Simulation summary

## Ti₆Bi₂N(0001) (P3̄m1), thickness t = 14.4 Å
r²SCAN+rVV10+SOC results
surface formation energy: 1.74 J m⁻²

## TiV₃(001) (Cmcm), thickness t = 4.2 Å
r²SCAN+rVV10 results
surface formation energy: 2.43 J m⁻²

## Mg8Pt2Ni (C2/m), (110) surface, 4.3 Å film
WC results
remark: doubtful: it includes the strain energy of another functional's geometry
surface formation energy: 1.17 J m⁻²

## AgCuAl₃(110) (I4mm), thickness t = 11.9 Å
PET-OMat-S (machine-learned potential) results
surface formation energy: 0.99 J m⁻²

## CsRbTe3 (Cmc21), (110) surface, 6.8 Å film
r2SCAN results
surface formation energy: 0.15 J m⁻²

## Co₂CuAl₃(101) (P4/mmm), thickness t = 8.1 Å
MACE-MPA-0 (machine-learned potential) results
surface formation energy: 2.19 J m⁻²

## YFe2Ge2 (I4/mmm), (100) surface, 7.9 Å film
optB88-vdW results
remark: doubtful: it includes the strain energy of another functional's geometry
surface formation energy: 1.76 J m⁻²

## Fe₂Pd₈Al(001) (C2/m), thickness t = 5.8 Å
MACE-MPA-0 (machine-learned potential) results
surface formation energy: 1.70 J m⁻²

## ordered Sc₀.₅Ga₀.₅N(010) (Cm), thickness t = 6.7 Å
CHGNet 0.3.0 (machine-learned potential) results
surface formation energy: 0.85 J m⁻²

## SrCu₃Ge₂(110) (C2/m), thickness t = 3.9 Å
HSE06 results
remark: doubtful: it includes the strain energy of another functional's geometry
surface formation energy: 1.00 J m⁻²

## La2Ir2Pt2P3 (I-4m2), (100) surface, 6.1 Å film
r2SCAN results
surface formation energy: 1.56 J m⁻²

## Ba₂CoN₂(001) (I4/mmm), thickness t = 12.7 Å
r2SCAN results
remark: doubtful
surface formation energy: 0.55 J m⁻²

## FeRh₄Si₂(101̄1) (R3̄m), thickness t = 10.4 Å
PBEsol results
surface formation energy: 2.29 J m⁻²

## Ni₂Si(111) (Fm3̄m), thickness t = 12.1 Å
LDA results
remark: doubtful: it includes the strain energy of another functional's geometry
surface formation energy: 1.67 J m⁻²

## HfPtPd2 (Cmcm), (001) surface, 6.9 Å film
PBEsol results
surface formation energy: 1.87 J m⁻²

## Ba₂As(110) (Fm3̄m), thickness t = 13.6 Å
MACE-MPA-0 (machine-learned potential) results
surface formation energy: 0.31 J m⁻²

## CaAs₂(010) (P2₁/m), thickness t = 7.5 Å
WC results
remark: doubtful: it includes the strain energy of another functional's geometry
surface formation energy: 0.73 J m⁻²

## Cd3SnSe4 (I-42m), (100) surface, 12.5 Å film
PET-OMat-S (machine-learned potential) results
surface formation energy: 0.46 J m⁻²

## BaIrGa₂(112̄0) (R3̄m), thickness t = 8.6 Å
LDA results
remark: doubtful: it includes the strain energy of another functional's geometry
surface formation energy: 1.16 J m⁻²

## CaMgGa₂Al(100) (I4̄m2), thickness t = 4.2 Å
MS0 results
remark: doubtful: it includes the strain energy of another functional's geometry
surface formation energy: 0.94 J m⁻²

## VW₂GeSi₅(100) (Fmm2), thickness t = 6.8 Å
MACE-MPA-0 (machine-learned potential) results
surface formation energy: 1.76 J m⁻²

## ordered AlP₀.₅As₀.₅(110) (I4̄2d), thickness t = 9.8 Å
r2SCAN results
surface formation energy: 0.95 J m⁻²

## HfTiSi4 (Pmma), (110) surface, 7.6 Å film
r²SCAN+SOC results
remark: doubtful: it includes the strain energy of another functional's geometry
surface formation energy: 1.68 J m⁻²

## Y6CoCu5 (Immm), (001) surface, 21.6 Å film
PBEsol results
surface formation energy: 1.17 J m⁻²